DFT results

Ba3Ni(CN)3 (P63/m) | r2SCAN meta-GGA | volume-normalised absorption cross-section of a small spherical particle in water over 400–700 nm 29 μm²/μm³ | volume-normalised absorption cross-section of a small spherical particle in water over 700–1350 nm 4.3 μm²/μm³
MgMn4Si8O22 (P1) | r²SCAN+U shifted to the HSE06 gap | calculated energy difference ΔE (absorption onset minus band gap) 0.00 eV | optical absorption edge at 10 μm⁻¹ (direct transitions only) 1.99 eV | absorption coefficient at 589 nm from direct transitions 12 per μm | limiting efficiency of a 0.5-micrometre-thick solar cell based on the direct absorption spectrum 15.9 %
Ca2Ir2In3Al (Cm) | r2SCAN meta-GGA | electronic DOS at the Fermi energy 0.49 per eV per atom
C34H28CaN2O8P2 (C2) | r²SCAN+rVV10 | hole effective mass along [010] 6.1 mₑ
AgSbO(SeO3)2 (Cmcm) | r²SCAN+rVV10 | conduction-band effective mass 1.40 mₑ
CsBCl4 (P42/nmc) | r²SCAN+rVV10 | hole effective mass in the ab plane 2.2 mₑ | hole effective mass along c 3.6 mₑ
LiSr2RuO6 (P21/c) | r2SCAN meta-GGA | average Bader volume per Li atom 2.8 Å3 | average Bader volume per Sr atom 15.7 Å3 | average Bader volume per Ru atom 8.6 Å3 | average Bader volume per O atom 12.7 Å3
Heusler Ru2HfAl | r2SCAN meta-GGA | electronic DOS at the Fermi energy 0.88 per eV per atom
Cs2MgCrS4 (Fddd) | r²SCAN+rVV10 | conduction-band effective mass along a 3.7 mₑ | electron m* (∥ b) 10 mₑ
Hf5Ga3 (P63/mcm) | r2SCAN meta-GGA | volume dependence of the magnetic moment, ∂ln m/∂ln V 1.98 | modulus of hydrostatic compression 128 GPa
Hf4Zr3Ti (Pmm2) | r2SCAN meta-GGA | V/N 21.9 A^3/atom
CoGeS (P21/c) | r2SCAN meta-GGA | ∂E_g/∂p 7.9 meV/GPa | calculated derivative of the band gap with respect to ln V -1.09 eV | modulus of hydrostatic compression 138 GPa